According to PET-OMat-S (machine-learned potential), NbW4VC6 (P-6m2, #187) has an atomic volume of 10.6 Å³ per atom.